Calculated properties

| compound | case | method | remark | electric quadrupole coupling constant C_Q of the O-17 nucleus [MHz] |
|---|---|---|---|---|
| reduced-density amorphous InGaZnO4 (ρ = 4.75 g cm⁻³) | O atom (bonded to 1 In, 1 Ga and 1 Zn; 3.74 Å from the defect) at interstitial H (charge -1; as H on metal; nearest metals In at 1.8 Å, Ga at 2.8 Å, In at 3.1 Å, In at 3.1 Å and Zn at 3.2 Å) | HSE06 on r²SCAN geometries | such values missed their lab check; a learned potential made the glass; usually not the lowest form at this charge | 5.69 |